Calculated properties

crystal	space group	case	functional	result	measured
IrNiSi₄	P4/mmm, tetragonal	-	LDA	lowest optical phonon at the zone centre (negative if imaginary) 130.6 cm⁻¹	-
ScGaN₂	R-3m, rhombohedral	lattice parameters set to ScAlN₂ values	PBEsol	lowest optical phonon at the zone centre (negative if imaginary) 157.1 cm⁻¹; mean electronic relative permittivity 8.748	-
Zn4Se3Te	Cm	-	PET-MAD-S 1.6 (machine-learned potential)	lowest optical phonon at the zone centre (negative if imaginary) 51.42 cm⁻¹	-
MgSe	P63mc	-	PBE	lowest optical phonon at the zone centre (negative if imaginary) 42.32 cm⁻¹; mean electronic relative permittivity 4.642	MgSe (rock-salt, Fm-3m): electronic permittivity = 5.95
hexagonal-diamond Ge	P63/mmc	+3.6% biaxial strain in the (10-10) plane, other dimensions held	Tersoff (force field)	lowest optical phonon at the zone centre (negative if imaginary) 109.4 cm⁻¹	-
InGaTe2	-	sheet	LDA	lowest optical phonon at the zone centre (negative if imaginary) 37.91 cm⁻¹	-
MgHfFe2Pt2	Imm2	-	MACE-MPA-0 (machine-learned potential)	lowest optical phonon at the zone centre (negative if imaginary) 42.17 cm⁻¹	-
Hg₅ZnS₅Se	P2, monoclinic	-	PET-OMAD-S (machine-learned potential)	lowest optical phonon at the zone centre (negative if imaginary) 19.81 cm⁻¹	-
La₅YO₉	P3m1, trigonal	-	SevenNet-0 (machine-learned potential)	lowest optical phonon at the zone centre (negative if imaginary) 42.61 cm⁻¹	-
WSSe	-	sheet, in-plane ε_xx = ε_yy = -0.8%	r2SCAN	lowest optical phonon at the zone centre (negative if imaginary) 204.3 cm⁻¹	-
K₂SiF₆ (potassium hexafluorosilicate)	Fm-3m, cubic	-	LDA	lowest optical phonon at the zone centre (negative if imaginary) 80.33 cm⁻¹; mean electronic relative permittivity 2.022; long-wavelength refractive index (mean over directions) 1.422; birefringence (extraordinary less ordinary index) 0.000	refractive index = 1.34 (hieratite, at 589 nm)
CsCuO₂	Cmcm, orthorhombic	ε_biax = +1.5% in the (001) plane	PBEsol	lowest optical phonon at the zone centre (negative if imaginary) 51.83 cm⁻¹	-
Al4PAs3	Pmm2	-	GFN1-xTB (tight binding)	lowest optical phonon at the zone centre (negative if imaginary) 57.37 cm⁻¹	-
Ta₂TiCN₂	Cm, monoclinic	-	SevenNet-l3i5 (machine-learned potential)	lowest optical phonon at the zone centre (negative if imaginary) 93.39 cm⁻¹	-
GeCSi₁₀	Cm, monoclinic	-	r2SCAN	lowest optical phonon at the zone centre (negative if imaginary) 111.5 cm⁻¹	-
zinc-blende indium phosphide	-	uniaxially strained by -0.5% along [110]	Vashishta (force field)	lowest optical phonon at the zone centre (negative if imaginary) 321.3 cm⁻¹	-